Simulation summary

According to r2SCAN+SOC, TiNb₃C₂N₂ in R3m has a density of electronic states g(E) within roughly 0.4 eV on either side of the Fermi level of 0.310 states/eV per atom.

According to DFT (PBEsol), TiBi₂ in Fddd has a density of electronic states g(E) within roughly 0.4 eV on either side of the Fermi level of 0.593 states/eV per atom, a Hill shear modulus of 42.67 GPa, a modulus of elasticity (Hill average) of 109.1 GPa, a Poisson's ratio (Hill) of 0.279, a longitudinal wave speed cL in a polycrystal of 3.563 km/s and a polycrystalline transverse sound velocity of 1.973 km/s.

According to DFT (r2SCAN), Sc₄ZnN₃ in P6₃/mmc has a density of electronic states g(E) within roughly 0.4 eV on either side of the Fermi level of 0.362 states/eV per atom.

At the hybrid DFT (HSE06) level, a neutral Ru-on-Ti antisite in TiWRu₃Co₃ in P-4m2 (32-atom cell) shows a density of electronic states g(E) within roughly 0.4 eV on either side of the Fermi level of 0.600 states/eV per atom.